Simulation summary

At the ωB97X-D3(BJ) level, gaseous MoCl3(NCMe)2 (name: bis(acetonitrile)trichloromolybdenum) shows a shortest Mo-Cl distance (center to ligand) of 2.331 Å, a longest Mo-Cl distance (center to ligand) of 2.348 Å, a Mo-N distance (center to ligand) of 2.136 Å, a smallest Cl-Mo-Cl angle of 95 degrees, a largest Cl-Mo-Cl angle of 133 degrees and a Cl-Mo-N angle of 90 degrees.
At the ωB97X-D3(BJ) level, gaseous MoCl5(SMe)⁺ (doublet, rearranged, cation of: pentachloro(methanethiolato)molybdenum) shows a shortest Mo-Cl distance of 2.159 Å and a Mo-S distance of 2.533 Å.
At the ωB97X-D3(BJ) level, gaseous MoCl6⁻ (doublet, anion of: molybdenum hexachloride) shows a shortest Mo-Cl distance (center to ligand) of 2.310 Å, a longest Mo-Cl distance (center to ligand) of 2.325 Å, a smallest Cl-Mo-Cl angle of 89 degrees and a largest Cl-Mo-Cl angle of 180 degrees.
According to ωB97X-D3(BJ), gaseous MoCl3(PMe3)2⁻ (triplet, anion of: trichlorobis(trimethylphosphine)molybdenum) has a shortest Mo-Cl distance (center to ligand) of 2.433 Å, a longest Mo-Cl distance (center to ligand) of 2.452 Å, a shortest Mo-P distance (center to ligand) of 2.308 Å, a longest Mo-P distance (center to ligand) of 2.373 Å, a smallest Cl-Mo-Cl angle of 92 degrees and a largest Cl-Mo-Cl angle of 171 degrees.
At the ωB97X-D3(BJ) level, gaseous MoCl2(PMe3)⁻ (sextet, anion of: dichloro(trimethylphosphine)molybdenum) (remark: a ground state's spin is unsure) shows a shortest Mo-Cl distance (center to ligand) of 2.431 Å, a longest Mo-Cl distance (center to ligand) of 2.596 Å, a Mo-P distance of 2.473 Å, a Cl-Mo-Cl angle of 104 degrees, a smallest Cl-Mo-P angle of 82 degrees and a largest Cl-Mo-P angle of 174 degrees.
At the PBE0-D3(BJ) level, gaseous [MoCl4]2 (remark: a ground state's spin is unsure) shows a shortest Mo-Cl distance (centre to ligand) of 2.228 Å, a longest Mo-Cl distance (centre to ligand) of 2.628 Å, an intrinsic atomic orbital charge on the central Mo of 1.10 e, a Bader charge on the central Mo of 1.88 e and a distance between the two central atoms of 3.786 Å.
At the ωB97X-D3(BJ) level, gaseous MoCl4(NEtMe)⁺ (singlet, cation of: tetrachloro(ethylmethylamido)molybdenum) (remark: the ion is at best metastable) shows a shortest Mo-Cl distance (center to ligand) of 2.200 Å, a longest Mo-Cl distance (center to ligand) of 2.274 Å, a Mo-N distance of 1.806 Å, a smallest Cl-Mo-Cl angle of 87 degrees, a largest Cl-Mo-Cl angle of 175 degrees and a smallest Cl-Mo-N angle of 92 degrees.
At the ωB97X-D3(BJ) level, gaseous MoCl5(NHMe2)⁻ (triplet, anion of: pentachloro(dimethylamine)molybdenum) shows a shortest Mo-Cl distance (center to ligand) of 2.287 Å, a longest Mo-Cl distance (center to ligand) of 2.394 Å, a Mo-N distance of 2.307 Å, a smallest Cl-Mo-Cl angle of 87 degrees, a largest Cl-Mo-Cl angle of 176 degrees and a smallest Cl-Mo-N angle of 78 degrees.
According to ωB97X-D3(BJ), gaseous MoCl5(SH)⁻ (doublet, anion of: pentachloro(sulfanyl)molybdenum) has a shortest Mo-Cl distance (center to ligand) of 2.311 Å, a longest Mo-Cl distance (center to ligand) of 2.381 Å, a Mo-S distance of 2.311 Å, a smallest Cl-Mo-Cl angle of 86 degrees, a largest Cl-Mo-Cl angle of 174 degrees and a smallest Cl-Mo-S angle of 84 degrees.